{"formula": "NiPt₃S₄", "sg": "No. 84", "xc": "r²SCAN", "G-modulus [GPa]": 52, "modulus of elasticity [GPa]": 140}
{"formula": "BeNiO2", "sg": "P42/mmc", "xc": "r²SCAN", "G-modulus [GPa]": 102, "modulus of elasticity [GPa]": 264}